Simulation summary

At the r²SCAN+U level, the (010) orthorhombic InWO4 surface (Cmmm) (on: anion) shows an adsorption energy of H on an anion of -0.38 eV.